## low-density amorphous InGaZnO4 (4.75 g/cm³), In atom (bonded to 5 O at 2.07 to 2.25 Å), quenched sample no. 5, free of defects
HSE06 on r2SCAN geometries results
remark: such values missed their lab check, which had only other elements; a learned potential made the glass
quadrupole coupling C_Q of ¹¹⁵In: 118 MHz

## amorphous In-Ga-Zn oxide (In:Ga:Zn = 2:1:3), In atom (neighbours O at 2.05, 2.12, 2.13, 2.17 and 2.22 Å; nearest metal Zn at 2.92 Å; 2.35 Å from the defect) at an O vacancy (charge +2; the missing O was bonded to 2 In and 1 Zn; nearest metals Zn at 2.1 Å, In at 2.2 Å, In at 2.3 Å, In at 3.3 Å and Zn at 3.5 Å)
HSE06 on r2SCAN geometries results
remark: such values missed their lab check, which had only other elements; a learned potential made the glass
quadrupole coupling C_Q of ¹¹⁵In: 359 MHz
field-gradient asymmetry η: 0.56

## silicon, substitutional C adjacent to substitutional Sb (C(Si)–Sb(Si)), charge 0, spin 1/2, about C3v symmetry, nucleus: Sb with 3 Si at 2.57 to 2.58 Å and 1 C at 2.58 Å, part of the defect, 2.58 Å from the atom with the most spin
HSE06 results
remark: the isotropic part lacks core polarization
principal ¹²¹Sb hyperfine value (smallest in size): 2894 MHz
principal ¹²¹Sb hyperfine value (middle in size): 2894 MHz
principal ¹²¹Sb hyperfine value (largest in size): 3024 MHz

## Ru(0001)-(2×2) with 0.25 ML of O in hcp sites, Cl atom (bonded to Si; one of 2 alike) of intact adsorbed Si(nPr)Cl3, adsorbed at a surface density of 0.99 × 10¹⁴ per cm²
r2SCAN on r2SCAN+rVV10 geometries results
remark: at best metastable, as a reacted form is lower
Bader charge of Cl (ground state): -0.74 e
range of the initial-state Cl 2p3/2 shifts over the like atoms (highest less lowest): 0.06 eV